Simulation summary

[rev-vdW-DF2] reaction Mo(CH2CHCH2)Cp(CO)2* → Mo(CH2CHCH2)Cp(CO)* + CO* on Mo(110) precovered with 4.6 O per nm², lateral cell area: 1.75 nm² (remark: this method missed its lab check on clean surfaces' barriers): transition-state energy relative to the adsorbed reactant = 0.25 eV, saddle-point energy with respect to the gaseous reactant = -4.39 eV, change in transition-state energy from the clean surface, with both energies relative to the gas = 0.40 eV
[rev-vdW-DF2] the reaction Ru(tmm)(CO)3* → Ru(CO)3* + tmm* on Ru(0001) precovered with 3.8 NH per nm², 1.59 nm² cell, tmm: trimethylenemethane (remark: this method missed its lab check on clean surfaces' barriers; an adsorbed state may be short-lived; the barrier may be too high, as the path starts above the reactants' lowest state; DFT didn't follow the whole path): transition-state energy relative to the adsorbed reactant = 0.86 eV